Q: What does PBEsol give for the Sn1 Zr3 (001) surface [Cmcm] (7.7 Å film)?
A: The density of electronic states g(E) within roughly 0.2 eV on either side of the Fermi level is 1.438 states/eV per atom.

Task: estimate the r²SCAN result for the (100) surface of BaMgAg2In [I-4m2] (6.8 Å film) (remark: doubtful).
Answer: density of electronic states g(E) within roughly 0.2 eV on either side of the Fermi level 0.433 states/eV per atom